First-principles data

| compound | system | functional | remark | Bader charge of Cu (ground state) [e] | Bader charge of Cu (with the core hole, counting its charge) [e] | range of the initial-state Cu 2p3/2 shifts over the like atoms (highest less lowest) [eV] |
|---|---|---|---|---|---|---|
| clean Cu(111) | surface Cu atom (bonded to 9 Cu, and to Cl of the adsorbate; level with the adsorbate-free surface's top heavy atom; one of 9 alike) beside reacted AsCl3 (split into As (on Cu) and 3 × Cl (on Cu)), adsorption density 1.14 nm⁻² | r2SCAN on r2SCAN+rVV10 geometries | other products may be lower | 0.14 | 0.64 | 0.17 |